Calculated properties

Formula & Theory & Shortest distance across [Å] & Interface dipole [eV] \\
\hline
Pm-3n V3Sn(110) on P42/mnm SnO2(110), fit 2 & r2SCAN+rVV10 & 1.90 & -1.80 \\
Zr5Ge3(0001) (P6_3/mcm)/ThO2(111) (Fm-3m) & r2SCAN+rVV10 & 2.11 & 1.65 \\
Pm-3m FeCo(110) on Pnma SrSnO3(001) & r2SCAN+rVV10 & 1.98 & 1.02 \\
Fm-3m TiN(100) on R-3m CuGaO2(01-12) & r2SCAN+rVV10 & 2.07 & -0.974 \\
Pt6Si5(001) (P2_1/m)/Ar(111) (Fm-3m) & r2SCAN+rVV10 & 3.85 & 0.356 \\
Cu3Al(001) (Pmmn)/LiCl(100) (Fm-3m) & r2SCAN+rVV10 & 2.61 & 0.685 \\
RuO2(100) (P4_2/mnm)/CaO(100) (Fm-3m) & r2SCAN+rVV10 & 2.39 & 1.49 \\
P-6m2 MoC(10-10) on P-6m2 InSe(0001) & r2SCAN+rVV10 & 1.96 & 0.238 \\
Ba3GeO(010) (Pnma)/GaP(100) (F-43m) & r2SCAN+rVV10 & 1.87 & -4.29 \\
Fm-3m LaS(100) on Fm-3m CaS(100) & r2SCAN+rVV10 & 2.86 & -0.213 \\
I4/mmm Y2BiO2(001) on Pm-3m BaSnO3(100) & r2SCAN+rVV10 & 2.29 & 1.33 \\
TaS2(0001) (P6_3/mmc)/CdCl2(0001) (R-3m) & r2SCAN+rVV10 & 3.46 & 0.0956 \\